Li11Mn5SbO18 [C2]
functional: r2SCAN+U
remark: the magnetic order is undecided
net moment: 0.43 μB per atom

monoclinic BaLa₂I₈ [C2/m, monoclinic]
functional: r2SCAN
net moment: 0.00 μB per atom

Y3InC [Pm-3m]
functional: r2SCAN
net moment: 0.00 μB per atom

hexagonal NaFe₂Pt₃ [P6/mmm, hexagonal]
functional: r2SCAN
net moment: 1.24 μB per atom

trigonal LiPtAl₂O₄ [P-3m1, trigonal]
functional: PBE
net moment: 0.00 μB per atom

rhombohedral BiSiSe₃ [R-3, rhombohedral]
functional: r2SCAN+rVV10
net moment: 0.00 μB per atom

monoclinic K₂Hf₃ZrO₉ [C2/m, monoclinic]
functional: r2SCAN
net moment: 0.00 μB per atom

tetragonal Zr₄Nb₅Ga [P4mm, tetragonal]
functional: PBE
net moment: 0.00 μB per atom

tetragonal Rb₃FeO₅ [I4/mcm, tetragonal]
functional: r2SCAN
net moment: 0.33 μB per atom

tetragonal Pd₈In [I4/mmm, tetragonal]
functional: PBE
net moment: 0.00 μB per atom

cubic RuRhGa₂ [Fm-3m, cubic]
functional: r2SCAN
net moment: 0.00 μB per atom

tetragonal CuGaI₄ [I-4, tetragonal]
functional: r2SCAN+D4
net moment: 0.00 μB per atom

cubic MgMnF₆ [Fm-3m, cubic]
functional: PBE
net moment: 0.00 μB per atom

orthorhombic cobalt oxyhydroxide (CoO(OH)) [Pmn2₁, orthorhombic]
functional: r2SCAN+rVV10
net moment: 0.00 μB per atom

rhombohedral Fe₂CrRuO₆ [R3, rhombohedral]
functional: r2SCAN+U
net moment: 0.40 μB per atom

trigonal NaCu₄S₄ [P-3m1, trigonal]
functional: PBEsol
net moment: 0.00 μB per atom

trigonal Rb₂TlLu(PO₄)₂ [P-3m1, trigonal]
functional: r2SCAN
net moment: 0.00 μB per atom

orthorhombic Cs₇Au₅O₂ [Immm, orthorhombic]
functional: PBE
net moment: 0.00 μB per atom

cubic LiSn₃ [Pm-3m, cubic]
functional: r2SCAN
net moment: 0.00 μB per atom

orthorhombic Na₃In₂Sn₂Bi [Cmcm, orthorhombic]
functional: LDA
net moment: 0.00 μB per atom

tetragonal RbLaRu₂O₇ [P4/mmm, tetragonal]
functional: r2SCAN
net moment: 0.00 μB per atom

cubic beryllium aluminate (BeAl₂O₄) [Fd-3m, cubic]
functional: HSE06
net moment: 0.00 μB per atom

tetragonal beryllium fluoride (BeF₂) [P4₁22, tetragonal]
functional: r2SCAN
net moment: 0.00 μB per atom

tetragonal KBiTi₂O₆ [I4mm, tetragonal]
functional: r2SCAN+rVV10
net moment: 0.00 μB per atom